Task: estimate the r2SCAN meta-GGA result for β-Ga2O3 (C2/m) with B on 8.33% of the Ga sites (3.2×10²¹ cm⁻³) (periodic array of neutral dopants, site beside 4 O, at the undoped r2SCAN lattice, no spin-orbit coupling) (remark: the same calculation in HSE06 missed its lab check; other states lie between the host-like edges).
Answer: calculated doping-induced band gap change between the host-like band edges 0.157 eV